IrPS (space group Pmn21), temperature: 600 by self-consistent phonons (a learned potential corrected by PBEsol, on DFT's structure as the potential relaxed it when warm) -> SCPH static-limit frequency of the lowest superlattice phonon at 600 K with a potential corrected to the PBEsol level 67 cm^-1, static frequency of the softest cell-doubling phonon at 600 K (SCPH, PBEsol-corrected potential) 76 cm^-1, static frequency of the lowest zone-center optical phonon at 600 K (SCPH, PBEsol-corrected potential) 128 cm^-1, anharmonicity measure σ at 600 K (SCPH, PBEsol-corrected potential) 0.18, V_atom (600 K, SCPH, PBEsol-corrected machine-learned force field) 15.54 A^3/atom, SCPH phonon free energy at 600 K using a machine-learned potential corrected to PBEsol -62.7 meV per atom